compound	space group	case	theory	remark	result
La3Zn2Sn2	Immm	-	TM	-	density of states within about 0.4 eV of the Fermi energy 0.873 states/eV per atom
Ti3NbRu	R3m	-	PBEsol	-	density of states within about 0.4 eV of the Fermi energy 1.088 states/eV per atom; VRH shear modulus G 63.35 GPa; Hill Young's modulus E_H 168.1 GPa; highest Γ-point phonon frequency of the simulation cell 255.3 cm⁻¹; mixing enthalpy with respect to R-3m Ti4Ru and R-3m Nb4Ru -4.543 meV atom⁻¹; isotropic Poisson ratio (VRH) 0.327
MgHf2In3	P2/m	-	HSE06	-	density of states within about 0.4 eV of the Fermi energy 0.312 states/eV per atom
Sn4P7N	R3	-	LDA	-	density of states within about 0.4 eV of the Fermi energy 0.273 states/eV per atom
Hf3Rh6Zn2Ga	Immm	at 15 GPa	AM05	-	density of states within about 0.4 eV of the Fermi energy 0.419 states/eV per atom
Ca3W2N6	I4/mmm	-	optB88-vdW	-	density of states within about 0.4 eV of the Fermi energy 0.091 states/eV per atom
LuScTi4Co6	I4/mmm	at 2.5 GPa	rVV10	-	density of states within about 0.4 eV of the Fermi energy 0.870 states/eV per atom; degree of spin polarisation around E_F 14.98 %; max. atomic spin moment m_s 0.829 μB
ZrTi2CuGa2	I4/mmm	-	HSE06	-	density of states within about 0.4 eV of the Fermi energy 0.606 states/eV per atom
ZrTi2C	C2/m	-	MS-PBEl	-	density of states within about 0.4 eV of the Fermi energy 0.893 states/eV per atom
SrNi2Si2	I4/mmm	-	HSE06	-	density of states within about 0.4 eV of the Fermi energy 0.423 states/eV per atom
InGa5NPSb4	Pmm2	-	optB88-vdW	-	density of states within about 0.4 eV of the Fermi energy 0.085 states/eV per atom
Si6CSn3Ge2	C2	-	r2SCAN	-	density of states within about 0.4 eV of the Fermi energy 0.066 states/eV per atom; highest Γ-point phonon frequency of the simulation cell 625.4 cm⁻¹; mixing enthalpy with respect to C2 Si6CGe5 and C2 Si6CSn5 56.84 meV atom⁻¹
Y2ZrP3	Fmmm	-	MS-B86bl	-	density of states within about 0.4 eV of the Fermi energy 0.266 states/eV per atom
Ga6N2P3As	P3m1	(0001) in-plane biaxial strain of +3%	r2SCAN+rVV10+SOC	-	density of states within about 0.4 eV of the Fermi energy 0.046 states/eV per atom; strain energy 20.11 meV atom⁻¹; ⟨σ_∥⟩ (tension positive) 5.855 GPa
Ti6LiZn2Sn3	C2/m	-	r2SCAN	-	density of states within about 0.4 eV of the Fermi energy 0.800 states/eV per atom; VRH shear modulus G 60.47 GPa; Hill Young's modulus E_H 152.7 GPa; highest Γ-point phonon frequency of the simulation cell 436.4 cm⁻¹; mixing enthalpy with respect to P4/mmm Ti2ZnSn and P4/mmm Ti2LiSn -6.376 meV atom⁻¹; isotropic Poisson ratio (VRH) 0.262
Pt9Al2Sn	P-3m1	-	AM05	-	density of states within about 0.4 eV of the Fermi energy 0.515 states/eV per atom
CdTe5	P2/m	-	MS1	-	density of states within about 0.4 eV of the Fermi energy 0.438 states/eV per atom
Ti3Mo2Zr3C8	P3m1	-	PBEsol	-	density of states within about 0.4 eV of the Fermi energy 0.546 states/eV per atom; VRH shear modulus G 23.05 GPa; Hill Young's modulus E_H 66.21 GPa; elastic modulus C11 214.2 GPa; elastic modulus C12 186.8 GPa; elastic modulus C13 153.0 GPa
La2SnGe	Pm	-	rVV10	-	density of states within about 0.4 eV of the Fermi energy 0.801 states/eV per atom
La3Zn2Ga	P4/mmm	-	r2SCAN	-	density of states within about 0.4 eV of the Fermi energy 0.880 states/eV per atom
Ba2Rh4Ga2AsP	Amm2	-	HISS+SOC	-	density of states within about 0.4 eV of the Fermi energy 0.194 states/eV per atom
TiTa4Mo	P-1	-	rev-vdW-DF2	-	density of states within about 0.4 eV of the Fermi energy 1.264 states/eV per atom
Hf4IrAu	P4/mmm	-	HSEsol	-	density of states within about 0.4 eV of the Fermi energy 0.389 states/eV per atom
W3Zn2CdGa6	Fmmm	-	PBEsol	-	density of states within about 0.4 eV of the Fermi energy 0.183 states/eV per atom; VRH shear modulus G 93.96 GPa; Hill Young's modulus E_H 235.8 GPa; isotropic Poisson ratio (VRH) 0.255; longitudinal wave velocity of the polycrystalline aggregate 5.045 km s⁻¹; shear sound speed (polycrystalline) 2.894 km s⁻¹
CaLa3Al8	P3m1	-	HSEsol	-	density of states within about 0.4 eV of the Fermi energy 0.501 states/eV per atom
La2LuY3Bi6	C2/m	-	r2SCAN	-	density of states within about 0.4 eV of the Fermi energy 0.124 states/eV per atom; highest Γ-point phonon frequency of the simulation cell 160.2 cm⁻¹; mixing enthalpy with respect to R-3m LaYBi2 and R-3m LuYBi2 11.09 meV atom⁻¹
Mg4Mn4Si3Ge	I4mm	+0.5% [110] uniaxial strain	rev-vdW-DF2	not the ground state; doubtful: the result may owe much to the strain of another method's geometry	density of states within about 0.4 eV of the Fermi energy 0.604 states/eV per atom; degree of spin polarisation around E_F -18.22 %; max. atomic spin moment m_s 2.098 μB
HfZrV2Sn2	Cmcm	-	LDA	-	density of states within about 0.4 eV of the Fermi energy 0.749 states/eV per atom
Ag3Cd2BiO6	C2/m	(010) in-plane biaxial strain of -1%	LDA	-	density of states within about 0.4 eV of the Fermi energy 0.247 states/eV per atom; strain energy 2.028 meV atom⁻¹; ⟨σ_∥⟩ (tension positive) -2.165 GPa
Hf4SnPbAs6	I-42m	on the lattice of Hf4PbGeAs6	PBEsol	-	density of states within about 0.4 eV of the Fermi energy 0.377 states/eV per atom
HfZrV10	C2/m	(001) in-plane biaxial strain of +0.8%	PBEsol	-	density of states within about 0.4 eV of the Fermi energy 1.614 states/eV per atom; strain energy 0.554 meV atom⁻¹; ⟨σ_∥⟩ (tension positive) 0.969 GPa
CoPt5Ni2	I4/mmm	-	r2SCAN	-	density of states within about 0.4 eV of the Fermi energy 0.837 states/eV per atom; degree of spin polarisation around E_F -39.09 %; highest Γ-point phonon frequency of the simulation cell 235.5 cm⁻¹; max. atomic spin moment m_s 2.278 μB; mixing enthalpy with respect to Pm-3m Co3Ni and Pm-3m Pt3Ni -49.65 meV atom⁻¹